Calculated properties

formula & case & theory & remark & result \\
\hline
a-SiO₂ with a surface OH coverage of 4.1 per nm² & reaction [C2F3O2]* + Hf(NMe2)4 → NMe2* + [C2F3O2]Hf(NMe2)3 (Hf(NMe2)4 = tetrakis(dimethylamido)hafnium) at a full inhibitor layer of CF3COOH (bound by CF3COOH + OH* → C2O2F3* + H2O; 3.4 per nm²), less one molecule per cell,, 1.45 nm² cell & HSE06-D3(BJ)//r2SCAN+rVV10 & not checked against measurements; one patch of a glass that a learned potential made; the separated products may be too high; the slab has a lower form & net reaction energy with reactants and products at infinite separation -0.84 eV \\
amorphous InGaZnO4 of low density (5.53 g/cm³) & O atom (bonded to 1 Ga and 2 Zn; 2.79 Å from the defect) at an O vacancy holding one H (charge +1; as H on metal; the missing O was bonded to 1 In and 2 Ga; nearest metals Ga at 1.8 Å, Ga at 1.8 Å, In at 2.2 Å, Zn at 3.4 Å and In at 3.4 Å) & DFT (r2SCAN) & not checked against measurements; a learned potential made the glass; without the cell's charged background, about 0.2 eV higher per unit of positive charge; with the core hole its sign may differ & initial-state ΔBE(O 1s) vs. the O mean in the defect-free film 0.15 eV; O 1s binding energy shift without final-state effects, relative to the same atom in the absence of the defect 0.26 eV \\